DFT results

HSE06 gives ordered In₀.₇₅Ga₀.₂₅As (space group Amm2, no. 38) an atomic volume of 28.4 Å³/atom.
PBEsol gives La3SeO3 (space group R-3) an atomic volume of 21.2 Å³/atom.
MACE-MPA-0 (machine-learned potential) gives CrRhPtPd (space group P4mm) (-1.5% biaxial strain in the (100) plane) an atomic volume of 14.1 Å³/atom.
PBEsol gives NbTiCr₂N₄ (space group P2/m, no. 10) (parallel spin configuration) an atomic volume of 9.1 Å³/atom.